First-principles data

| crystal | system | functional | remark | ΔQ (+2/+1) [amu^½ Å] | ΔR_max between charge states +2 and +1 [Å] |
|---|---|---|---|---|---|
| m-HfO2 | vanadium-on-Hf substitution, M_tot = 1 μ_B at q = +2, M_tot = 0 μ_B at q = +1 | hybrid DFT (HSE06) | the same atoms are lower as another defect | 3.10 | 0.21 |